Computed values

formula  space group  case  functional  remark  result
orthorhombic Ca2Sn  -  elements: metals  r2SCAN  another defect is cheaper  lowest antisite pair formation energy 4.40 eV
Ta48MnSi15  P1  -  r2SCAN  -  magnetic moment 0.00 Bohr magnetons per atom
Li3Nb16O32  P-1  -  r2SCAN  -  V/N 11.3 Å^3/atom
LaHfSb  I4/mmm  -  r2SCAN  -  modulus of rigidity 40 GPa; modulus of elasticity in tension 101 GPa